Compound; Space group; Method; Result
LaNiIn4; Cmcm, no. 63; r2SCAN; "highest zone-centre vibrational wavenumber excluding the longitudinal-optical (LO) shift 216 1/cm; frequency of the lowest-lying optical mode 55 1/cm; vibrational frequency of lanthanum moving in phase with its own copies 99 1/cm"
LiRu2Si2; I4/mmm, no. 139; r2SCAN; "highest zone-centre vibrational wavenumber excluding the longitudinal-optical (LO) shift 428 1/cm; frequency of the lowest-lying optical mode 174 1/cm; root-mean-square vibrational frequency 274 1/cm"